DFT results

When Si substituting for Hf near the interface of orthorhombic-phase Hf0.5Zr0.5O2(100) on amorphous SiO2 (at a depth of 6.3 Å inside the orthorhombic Hf0.5Zr0.5O2, measured from interface 1, with 7 O nearest neighbours) is calculated with HSE06 (remark: one site in one model; a metastable level; this method missed its lab check), the optical charge transition level from -1 to -2 with respect to the VBM of orthorhombic-phase Hf0.5Zr0.5O2, positive upward is 5.91 eV, the energy gained by relaxing the defect in charge state -2 from the geometry of charge state -1 is 1.01 eV, the optical charge transition level from -2 to -1 with respect to the VBM of orthorhombic-phase Hf0.5Zr0.5O2, positive upward is 3.52 eV, the energy gained by relaxing the defect in charge state -1 from the geometry of charge state -2 is 1.39 eV and the mass-weighted structural difference between the equilibrium geometries in charge states -1 and -2 is 2.7 amu^½ Å.